Calculated properties

Within r2SCAN+SOC, Co2Pd6Cu [Fmmm] is found to have a magnetic anisotropy constant K of 0.70 MJ/m³, an anisotropy energy E_ani of 0.27 meV per magnetic atom, a μ₀H_K of 3.2 T, a magnetic hardness parameter κ of 1.72 and an upper bound on (BH)_max of 59 kJ/m³.
tetragonal MgMnPd14 [P4/mmm] was studied in r2SCAN+SOC, where its magnetic anisotropy constant K equals -0.14 MJ/m³ and its anisotropy energy E_ani equals -0.20 meV per magnetic atom.
CsAlVF6 [Imma] was studied in r2SCAN+SOC, where its magnetic anisotropy constant K equals 0.028 MJ/m³ and its anisotropy energy E_ani equals 0.023 meV per magnetic atom.
Ca2Fe6P5 [I4/mmm] was studied in r2SCAN+SOC, where its magnetic anisotropy constant K equals 0.36 MJ/m³ and its anisotropy energy E_ani equals 0.074 meV per magnetic atom.